Calculated properties

Crystal & System & Theory & Remark & Result \\
\hline
clean m-HfO2(-111) & Si atom (in Cl3Si; bonded to 3 Cl, and to O of the surface) of the adsorbed product of the step SiCl4 → SiCl3* + Cl*, at a coverage of 0.76/nm² & PBEsol ΔSCF on r2SCAN+rVV10 geometries & not checked against measurements; the product may have lower forms & core-level Si 2p3/2 binding-energy shift (relative to Si bonded to 4 Cl in gaseous SiCl4) -1.41 eV \\
bare (110) face of GaAs & Si atom (bonded to N and 3 C; one of 2 alike) of intact adsorbed SiMe3(NHSiMe3), at a coverage of 0.74/nm² & r2SCAN ΔSCF on r2SCAN+rVV10 geometries & not checked against measurements & core-level Si 2p3/2 binding-energy shift (relative to Si bonded to N and 3 C in gaseous SiMe3(NHSiMe3)) 0.30 eV; initial-state part of the Si 2p3/2 shift (relative to Si bonded to N and 3 C in gaseous SiMe3(NHSiMe3)) 1.75 eV; final-state (screening) part of the Si 2p3/2 shift (relative to Si bonded to N and 3 C in gaseous SiMe3(NHSiMe3)) -1.45 eV \\
hydroxylated hexagonal (wurtzite) ZnO(10-10) with terminal OH at 3.0, bridging OH at 3.0 and H2O at 3.0 per nm² & Si atom (in Cl3Si; bonded to 3 Cl, and to O of the surface) of the adsorbed product of the step O-H* + SiCl4 → O-SiCl3* + HCl, at a coverage of 0.75/nm² & HSE06 ΔSCF on r2SCAN+rVV10 geometries & not checked against measurements; the product may have lower forms & core-level Si 2p3/2 binding-energy shift (relative to Si bonded to 4 Cl in gaseous SiCl4) -2.28 eV \\
adsorbate-free Mo(110) & Si atom (bonded to H and Cl, and to 3 Mo of the surface) of intact adsorbed SiH3Cl, at a coverage of 0.89/nm² & PBEsol ΔSCF on r2SCAN+rVV10 geometries & not checked against measurements; at best metastable, as a reacted form is lower & core-level Si 2p3/2 binding-energy shift (relative to Si bonded to 3 H and Cl in gaseous SiH3Cl, after adding the adsorbate-free surface's work function) -2.55 eV \\
bare MgO(100) & Si atom (bonded to 2 N and 2 C) of intact adsorbed SiMe2(NMe2)2, coverage 0.71 per nm² & r2SCAN ΔSCF on r2SCAN+rVV10 geometries & not checked against measurements & core-level Si 2p3/2 binding-energy shift (relative to Si bonded to 2 N and 2 C in gaseous SiMe2(NMe2)2) 0.32 eV; initial-state part of the Si 2p3/2 shift (relative to Si bonded to 2 N and 2 C in gaseous SiMe2(NMe2)2) 1.16 eV; final-state (screening) part of the Si 2p3/2 shift (relative to Si bonded to 2 N and 2 C in gaseous SiMe2(NMe2)2) -0.84 eV \\
bare GaN(10-10) & Si atom (bonded to 3 C and Cl) of intact adsorbed SiMe3Cl, coverage 1.01 per nm² & PBEsol ΔSCF on r2SCAN+rVV10 geometries & not checked against measurements; at best metastable, as a reacted form is lower & core-level Si 2p3/2 binding-energy shift (relative to Si bonded to 3 C and Cl in gaseous SiMe3Cl) -0.20 eV \\
hydroxylated monoclinic ZrO2(001), with 7.5 bridging OH per nm² & Si atom (in C3H9Si; bonded to 3 C, and to O of the surface) of reacted SiMe3Cl (split into C3H9Si (on O) and Cl (on Zr)), coverage 0.93 per nm² & PBEsol ΔSCF on r2SCAN+rVV10 geometries & not checked against measurements; other products may be lower & core-level Si 2p3/2 binding-energy shift (relative to Si bonded to 3 C and Cl in gaseous SiMe3Cl) -1.21 eV \\
β-Si3N4(0001) slab terminated by 6.0 NH2 and 6.0 NH per square nanometer of surface & Si atom (in H5N2Si; bonded to 2 H and N, and to N of the surface) of the adsorbed product of the step N-SiH2Cl* + N2H4 → N-SiH2(NHNH2)* + HCl (earlier: SiH2Cl2 binds at N-H and loses Cl as HCl), at a coverage of 0.67/nm² & PBEsol ΔSCF on r2SCAN+rVV10 geometries & not checked against measurements; the product may have lower forms & core-level Si 2p3/2 binding-energy shift (relative to Si bonded to 2 H and 2 Cl in gaseous SiH2Cl2) -3.61 eV \\
Si0.5Ge0.5(100)-(2×1):Cl with one Cl per dimer atom & Si atom (in SiH3; bonded to 3 H, and to Cl of the surface) of reacted Si2H6 (split into ClH3Si (with Cl from the slab, with no bond to the surface) and SiH3 (on Ge)), at a coverage of 0.82/nm² & HSE06 ΔSCF on r2SCAN+rVV10 geometries & not checked against measurements; one random arrangement of the alloy; other products may be lower & core-level Si 2p3/2 binding-energy shift (relative to Si bonded to 3 H and Si in gaseous Si2H6) 0.31 eV \\
Ru(0001) slab with an ordered (2×2) overlayer of O adatoms in threefold hcp positions (¼ monolayer) & Si atom (bonded to H, and to O and 2 Ru of the surface) of intact adsorbed SiH2, at a coverage of 0.99/nm² & RPBE ΔSCF on r2SCAN+rVV10 geometries & not checked against measurements; a bond of the surface opens & core-level Si 2p3/2 binding-energy shift (relative to Si bonded to 2 H in gaseous SiH2, after adding the adsorbate-free surface's work function) -3.57 eV \\
bare θ-TaN(0001), ending in Ta & Si atom (in C4H12NSi; bonded to N and 2 C, and to 2 Ta of the surface) of reacted SiMe2(NMe2)2 (split into C4H12NSi (on Ta) and C2H6N (on Ta)), at a coverage of 1.12/nm² & PBEsol ΔSCF on r2SCAN+rVV10 geometries & not checked against measurements; the surface is metastable, as it has a lower form; other products may be lower & core-level Si 2p3/2 binding-energy shift (relative to Si bonded to 2 N and 2 C in gaseous SiMe2(NMe2)2, after adding the adsorbate-free surface's work function) -0.46 eV \\
OH-terminated bixbyite In2O3(111) with a bridging OH density of 3.4 nm⁻² & Si atom (in Cl5Si2; bonded to 3 Cl and Si) of the adsorbed product of the step O-H* + Si2Cl6 → O-Si(SiCl3)Cl2* + HCl (SiCl3 = trichlorosilyl), at a coverage of 0.56/nm² & HSE06 ΔSCF on r2SCAN+rVV10 geometries & not checked against measurements; the product may have lower forms & core-level Si 2p3/2 binding-energy shift (relative to Si bonded to 3 Cl and Si in gaseous Si2Cl6) -2.32 eV \\
bare (100) face of TiN & Si atom (in SiH3; bonded to 3 H, and to 2 Ti of the surface) of the adsorbed product of the step SiH4 → SiH3* + H*, at a coverage of 0.86/nm² & PBEsol ΔSCF on r2SCAN+rVV10 geometries & not checked against measurements; the program warned about the relaxation's electronic state; the product may have lower forms & core-level Si 2p3/2 binding-energy shift (relative to Si bonded to 4 H in gaseous SiH4, after adding the adsorbate-free surface's work function) -4.51 eV \\
clean (101)-oriented anatase-type TiO2 surface & Si atom (bonded to 3 H and N) of intact adsorbed SiH3(NiPr2), at a coverage of 0.86/nm² & HSE06 ΔSCF on r2SCAN+rVV10 geometries & not checked against measurements & core-level Si 2p3/2 binding-energy shift (relative to Si bonded to 3 H and N in gaseous SiH3(NiPr2)) -0.08 eV \\
adsorbate-free Cu(111) & Si atom (bonded to 3 N and C) of intact adsorbed SiMe(NMe2)3, at a coverage of 1.14/nm² & RPBE ΔSCF on r2SCAN+rVV10 geometries & not checked against measurements; the hole is probably overscreened in this small cell & core-level Si 2p3/2 binding-energy shift (relative to Si bonded to 3 N and C in gaseous SiMe(NMe2)3, after adding the adsorbate-free surface's work function) 0.70 eV \\
adsorbate-free Ta(110) & Si atom (in F3Si; bonded to 3 F, and to Ta of the surface) of reacted SiF4 (split into F3Si (on Ta) and F (on Ta)), at a coverage of 0.81/nm² & RPBE ΔSCF on r2SCAN+rVV10 geometries & not checked against measurements; other products may be lower & core-level Si 2p3/2 binding-energy shift (relative to Si bonded to 4 F in gaseous SiF4, after adding the adsorbate-free surface's work function) -5.20 eV \\